Simulation summary

According to DFT (r2SCAN), the (001) facet of FeSmSi in P4/nmm (terminated by Sm over Si) has a surface energy σ of 0.70 J/m².